| Formula | Symmetry | System | Functional | Remark | Result |
|---|---|---|---|---|---|
| Li4CeSi2 | R-3m | temperature: 300, doping: 20 | r²SCAN | - | electron m*_cond at n = 10²⁰ cm⁻³ and 300 K 18.39 m_0; complexity factor (n-type, 10²⁰ carriers/cm³, 300 K) 0.5; peak thermoelectric power factor (PF) for electrons along the most favorable axis at 300 K with a constant relaxation time of 10 fs 7.6 μW/(cm K²); hole m*_cond at p = 10²⁰ cm⁻³ and 300 K 1.38 m_0; complexity factor N_v*K* at a hole doping level of 10²⁰ cm⁻³ and T = 300 K 3.3; doping-optimized p-type power factor along the most favorable axis at 300 K for a 10 fs scattering time 24.5 μW/(cm K²) |
| NaLiHg₂As₂ | P-3m1 | temperature: 300, doping: 20 | r²SCAN | - | electron m*_cond at n = 10²⁰ cm⁻³ and 300 K 0.18 m_0; complexity factor (n-type, 10²⁰ carriers/cm³, 300 K) 2.9; hole m*_cond at p = 10²⁰ cm⁻³ and 300 K 0.50 m_0; complexity factor N_v*K* at a hole doping level of 10²⁰ cm⁻³ and T = 300 K 2.6; two-signed Seebeck coefficient at 300 K 0 μV/K |
| Nb2BeBP | P-6m2 | temperature: 300, doping: 20 | r²SCAN with spin-orbit coupling | - | electron m*_cond at n = 10²⁰ cm⁻³ and 300 K 0.69 m_0; hole m*_cond at p = 10²⁰ cm⁻³ and 300 K 0.35 m_0 |
| PbSnI4 | P21/m | temperature: 300, doping: 20 | r²SCAN | - | electron m*_cond at n = 10²⁰ cm⁻³ and 300 K 0.29 m_0; complexity factor (n-type, 10²⁰ carriers/cm³, 300 K) 18.2; n-type PF_max (300 K, τ = 10 fs) 39.5 μW/(cm K²); peak thermoelectric power factor (PF) for electrons along the most favorable axis at 300 K with a constant relaxation time of 10 fs 117.4 μW/(cm K²); n-type PF_best/PF_worst at 300 K and the optimal doping for the best axis 1000; hole m*_cond at p = 10²⁰ cm⁻³ and 300 K 0.49 m_0 |
| NaGeAs | R3m | temperature: 300, doping: 20 | r²SCAN | - | electron m*_cond at n = 10²⁰ cm⁻³ and 300 K 0.28 m_0; complexity factor (n-type, 10²⁰ carriers/cm³, 300 K) 6.7; peak thermoelectric power factor (PF) for electrons along the most favorable axis at 300 K with a constant relaxation time of 10 fs 18.6 μW/(cm K²); hole m*_cond at p = 10²⁰ cm⁻³ and 300 K 0.40 m_0; complexity factor N_v*K* at a hole doping level of 10²⁰ cm⁻³ and T = 300 K 5.5; doping-optimized p-type power factor along the most favorable axis at 300 K for a 10 fs scattering time 39.2 μW/(cm K²) |
| KLiHg₂As₂ | P-3m1 | temperature: 300, doping: 20 | r²SCAN | - | electron m*_cond at n = 10²⁰ cm⁻³ and 300 K 0.19 m_0; complexity factor (n-type, 10²⁰ carriers/cm³, 300 K) 3.6; hole m*_cond at p = 10²⁰ cm⁻³ and 300 K 0.29 m_0; complexity factor N_v*K* at a hole doping level of 10²⁰ cm⁻³ and T = 300 K 4.3 |
| K₂RhInH₆ | Fm-3m | temperature: 300, doping: 20 | r²SCAN | - | electron m*_cond at n = 10²⁰ cm⁻³ and 300 K 0.28 m_0; complexity factor (n-type, 10²⁰ carriers/cm³, 300 K) 34.3; peak thermoelectric power factor (PF) for electrons along the most favorable axis at 300 K with a constant relaxation time of 10 fs 70.7 μW/(cm K²); complexity factor N_v*K* at a hole doping level of 10²⁰ cm⁻³ and T = 300 K 4.1; doping-optimized p-type power factor along the most favorable axis at 300 K for a 10 fs scattering time 7.1 μW/(cm K²) |
| HoAlSiO | P4/nmm | temperature: 300, doping: 20 | PBEsol | 4f levels left out | electron m*_cond at n = 10²⁰ cm⁻³ and 300 K 0.28 m_0; complexity factor (n-type, 10²⁰ carriers/cm³, 300 K) 3.8; hole m*_cond at p = 10²⁰ cm⁻³ and 300 K 0.31 m_0; complexity factor N_v*K* at a hole doping level of 10²⁰ cm⁻³ and T = 300 K 16.5; two-signed Seebeck coefficient at 300 K 0 μV/K |